wurtzite gallium(III) nitride, Os dopant on a Ga site, μ_tot(q = +1) = 0 μB, μ_tot(q = 0) = 1 μB | HISS (remark: this method missed its lab check) | donor level (+/0) above Ev: 3.16 eV | donor ionization energy (+/0): 0.90 eV
an N dangling bond (backed by two Si) near the interface of Si3N4 on the polar faces of GaN, 3.3 Å into the amorphous Si3N4 from interface 2, the N face, (000-1), of GaN against Si3N4, total charge 0, reaction: N• + H2 → N-H + H | HISS + transition-state theory with a kT/h prefactor (remark: one path at one site in one model; the released atom ends up bonded, not free; more than one step, with one saddle converged; not checked against measurements) | order of magnitude, log10(k/s⁻¹), of the forward rate with zero-point vibrational energy correction at 125 °C: 6.9 | order of magnitude, log10(k/s⁻¹), of the forward rate with zero-point vibrational energy correction at 400 °C: 9.6
amorphous Al2O3 with 7.2 OH per nm², Cl atom (bonded to Ta) of intact adsorbed TaCl5, coverage 0.90 per nm² | r2SCAN ΔSCF on r2SCAN+rVV10 geometries (remark: not checked against measurements; one small patch, and a learned potential made the glass; the surface is metastable, as it has a lower form; a bond of the surface opens) | ΔEb(Cl 2p3/2) relative to the Ta-bound Cl site in an isolated TaCl₅ molecule (2.27 Å from its non-H neighbor): -3.52 eV | initial-state part of the Cl 2p3/2 shift (relative to Cl bonded to Ta in gaseous TaCl5, 2.27 Å from its heavy neighbour): -2.78 eV | final-state (screening) part of the Cl 2p3/2 shift (relative to Cl bonded to Ta in gaseous TaCl5, 2.27 Å from its heavy neighbour): -0.74 eV
3C-SiC [F-43m], H on C's site, charge +3, no free-carrier scattering, 1e20 defects/cm³ | HSE06 (partly with r2SCAN force constants) + T-matrix and Boltzmann transport (remark: the same calculation in r2SCAN missed its lab check on dopants that give free carriers; the defect's scattering is probably a little low; from a small supercell, whose images affect the defect strongly; rough, as an atom is too loosely held to be harmonic) | ⟨τph-def⁻¹⟩ at 2 THz (IFC perturbation only): 2.4 ns⁻¹ | ⟨τph-def⁻¹⟩ at 3 THz (IFC perturbation only): 140 ns⁻¹ | ⟨τph-def⁻¹⟩ at 4 THz (IFC perturbation only): 79 ns⁻¹ | ⟨τph-def⁻¹⟩ at 6 THz (IFC perturbation only): 24 ns⁻¹ | ⟨τph-def⁻¹⟩ at 8 THz (IFC perturbation only): 140 ns⁻¹ | ⟨τph-def⁻¹⟩ at 12 THz (IFC perturbation only): 94 ns⁻¹
oxygen vacancy (V_O) in amorphous indium gallium oxide with In:Ga = 2:1, 180-atom model no. 3 | HSE06 + transition-state theory with r2SCAN prefactors (remark: a learned potential made the glass; not checked against measurements) | activation energy of the defect's diffusivity at charge +2, 100 to 400 °C: 1.29 eV | log10 of the diffusion pre-exponential factor D0 in cm²/s, charge state +2, 100 to 400 °C: 0.1
anatase (titania), Pt in an interstitial position | DFT-HSE06 (remark: a lower state may be missing; an unsure finite-size correction; the carriers may be the host's own; a charge may not be stable; this method missed its lab check on levels) | FWHM at room temperature of the luminescence from electron capture by a centre of charge +5: 0.64 eV
free-standing wurtzite (P6_3mc) AlN(112̄0) slab with 10 cation layers, +2% in-plane biaxial strain, unpassivated | one-shot HSE06 on r2SCAN+rVV10 orbitals and geometries (remark: this method missed its lab check; the k-mesh can miss a band edge) | mean bulk-based ionization potential (IP) of the top and bottom surfaces: 6.89 eV
adsorbate-free Co (0001) facet, C atom (in CO; bonded to O, and to 3 Co of the surface) of the adsorbed product of the step Ru(dmbd)(CO)3 → Ru(dmbd)(CO)2* + CO* (dmbd = 2,3-dimethylbutadiene), coverage 1.19 × 10¹⁴ cm⁻² | PBEsol ΔSCF on r2SCAN+rVV10 geometries (remark: not checked against measurements; the product may have lower forms) | C 1s core-level shift (work function of the adsorbate-free surface added) with respect to C bound to O and Ru in gaseous Ru(dmbd)(CO)₃: -2.61 eV
free-standing (1̄11) slab of monoclinic (P21/c) ZrO₂ with 3 cation layers, pristine surfaces, 2D lattice optimized, areas of the initial as-cut cell | r2SCAN+rVV10 (remark: not checked against measurements; the k-mesh can miss a band edge) | depth of the bulk conduction band minimum below the mean vacuum level of the two faces: 3.01 eV
otherwise hydrogen-terminated Si(001) 2x1 surface, reaction GeCl4(g) → GeCl3* + Cl* (dissociative adsorption; GeCl3 goes to the Ge atom and Cl to the Si atom) at the two atoms of one dimer (bare Si and bare Ge), periodic surface cell, 2.36 nm² | HSE06-D3(BJ)//r2SCAN+rVV10 with a ωB97M-V cluster correction (remark: not checked against measurements) | adsorption energy before reaction (negative if bound): -0.57 eV | E(product) − E(separated reactants): -3.25 eV
amorphous SiOCN with 11% H (modelled as Si40O40N18C10H14), one N2 molecule, at one cell's lowest site, centred 2.93 Å from the nearest atom of the undisturbed glass, closest contact N to H 2.34 Å | PBE0-D3(BJ) on r2SCAN+rVV10 geometries (remark: not checked against measurements; the glass is a bond-switching model; for the intact gas, which may also react with the glass) | E_sol (vs. free gas, < 0 if bound): -0.33 eV
non-crystalline In–Ga–Zn oxide with [In]:[Ga]:[Zn] = 2:1:3, O atom (neighbours Zn at 2.00 Å (which has 4 O), In at 2.13 Å (5 O), Zn at 2.14 Å (4 O), Zn at 2.14 Å (5 O); 2.81 Å from the defect) at an O vacancy holding one H (charge +1; as H on metal; the missing O was bonded to 2 In and 1 Zn; nearest metals Zn at 1.8 Å, In at 2.0 Å, In at 2.3 Å, In at 3.3 Å and Zn at 3.5 Å) | HSE06 ΔSCF on r2SCAN geometries (remark: not checked against measurements; a learned potential made the glass; without the cell's charged background, about 0.2 eV higher per unit of positive charge) | O 1s core-level shift (CLS) from the mean O binding energy in the pristine film: -0.27 eV
niobium metal [Im3̄m, No. 229], isolated [100] wire in vacuum, 0.65 nm in diameter,, 6 atoms per unit cell | PBEsol on rescaled r2SCAN geometries (remark: this method missed its lab check on elements' work functions) | work function Φ: 3.57 eV
pair of neutral Ni and Y atoms in vacuum, zero of energy at infinitely separated atoms, lowest electronic state obtained | scalar-relativistic MP2 (remark: not checked against measurements) | interaction energy at a separation of 0.8 Å: 298.6 eV | interaction energy at a separation of 0.9 Å: 172.1 eV
CaPd₅ [P6/mmm, No. 191], r2SCAN-relaxed structure | DFT-r2SCAN | G/A (ballistic) across (0001): 0.902 ×10¹⁵ S/m² | G/A (ballistic) across (101̄0): 0.616 ×10¹⁵ S/m² | G/A (ballistic) across (112̄0): 0.631 ×10¹⁵ S/m² | G/A (ballistic) across (101̄1): 0.866 ×10¹⁵ S/m²
cubic SrTiO3 [Pm-3m], interstitial B, in the growth that favours it most, with chemical potentials relative to the elements of -0.58 eV for B | r2SCAN with HSE06 band edges + a hydrogenic model with r2SCAN's band mass (remark: a lower state may be missing; not checked against measurements) | charge-state +2 formation energy (EF at the VB maximum): -4.09 eV | charge-state +1 formation energy (EF at the VB maximum): -0.77 eV | charge-state 0 formation energy (EF at the VB maximum): 2.56 eV
zinc-blende gallium(III) arsenide [F4̄3m, No. 216], K dopant on a Ga site, q = -2, K relaxed off-site, no electron–phonon scattering | r2SCAN + T-matrix and Boltzmann transport (remark: this method missed its lab check on dopants that give free carriers; the defect's scattering is probably a little low; rough, as an atom is too loosely held to be harmonic) | n_defect for a 10% reduction in κL at room temperature: 2.5e+18 cm^-3 | n_defect for a 50% reduction in κL at room temperature: 4.3e+19 cm^-3
polycrystalline L12 Al3Sc interconnect line with a 0.5 nm nonconducting liner, trench aspect ratio (depth:width) of 2, 295 K, walls fully diffuse, grain size = linewidth | r2SCAN + a Boltzmann-Landauer line model (remark: not checked against measurements; some of the line model's inputs missed their lab checks; the comparison may favor copper; the grain boundaries' resistance may depend on the cell) | line resistance relative to a Cu line with a 2 nm liner, 10 nm wide trench: 1.95 | line resistance relative to a Cu line with a 2 nm liner, 20 nm wide trench: 2.98 | line resistance relative to a Cu line with a 2 nm liner, 50 nm wide trench: 3.56
WCl₃ adsorbed on the W (110) facet | rev-vdW-DF2 (remark: this method missed its lab check on binding energies; some starts fell apart, so it may be short-lived) | free energy of adsorption with harmonic vibrational contributions at 200 °C and 10 Pa: -4.31 eV | free energy of adsorption with harmonic vibrational contributions at 300 °C and 10 Pa: -4.01 eV | free energy of adsorption with harmonic vibrational contributions at 400 °C and 10 Pa: -3.72 eV
pair of neutral N and Na atoms in vacuum, lowest state found, impact parameter b = 0, vs. Ecm | scalar-relativistic PBE0 (remark: not checked against measurements) | apsis of the collision at 1 eV: 1.617 Å | apsis of the collision at 3 eV: 1.472 Å | apsis of the collision at 10 eV: 1.190 Å | apsis of the collision at 30 eV: 0.893 Å | apsis of the collision at 100 eV: 0.638 Å | apsis of the collision at 300 eV: 0.4515 Å
wurtzite-type Ga₀.₇₅Sc₀.₂₅N with gadolinium substituted on 4.17% of the cation sites, 0 GPa, Ga₃₄Sc₁₂Gd₂N₄₈ quasirandom supercell, single configuration | r2SCAN+rVV10 | mean Ga charge state from Bader partitioning, positive for electron loss: 1.64 e | mean Sc charge state from Bader partitioning, positive for electron loss: 1.89 e | mean Gd charge state from Bader partitioning, positive for electron loss: 1.89 e | mean N charge state from Bader partitioning, positive for electron loss: -1.72 e
rock-salt titanium mononitride [Fm3̄m, No. 225], O dopant on a N site | RPBE (remark: not checked against measurements) | V_rel: 1.3 Å³ | slope of the defect formation energy versus biaxial strain in the (001) plane (tensile positive): -33 meV/% | slope of defect formation energy vs. axial tensile strain, uniaxial stress in the [100] direction: -13 meV/%
hafnium mononitride [Fm3̄m, No. 225], vacancy-mediated Na diffusion, substitutional on the Hf site, paired with V_Hf | DFT-r2SCAN (remark: not checked against measurements; activation energies built on it missed their lab check) | Em (3D): 4.16 eV | energy of the highest solute–vacancy exchange transition state above the lowest-energy solute–vacancy pair: 2.58 eV
gaseous GeO, name: germanium monoxide | binary-encounter-Bethe (BEB) theory on Hartree-Fock orbitals with an ωB97M-V threshold | maximum total electron-impact ionization cross section: 4.73 Å²